Compound	Case	Theory	Remark	Initial-state O 1s binding energy relative to the average for oxygen in the defect-free film [eV]	Defect-induced initial-state shift in the O 1s binding energy of the same atom [eV]
non-crystalline InGaZnO4 formed by cooling at 3 kelvin per picosecond	O atom (bonded to 1 In, 1 Ga and 1 Zn; 3.16 Å from the defect) at an O vacancy holding one H (charge +1; as H on metal; the missing O was bonded to 3 In; nearest metals In at 2.1 Å, In at 2.1 Å, In at 2.2 Å, Zn at 2.9 Å and Ga at 3.4 Å)	DFT (r2SCAN)	not checked against measurements; a learned potential made the glass; without the cell's charged background, about 0.2 eV higher per unit of positive charge; with the core hole its sign may differ	-0.12	0.18